Q: What does AM05 give for Na4SeS in P4/mmm?
A: The mixing energy relative to Na₂Se and Na₂S in the Fm3̄m structure is 3.821 meV per atom.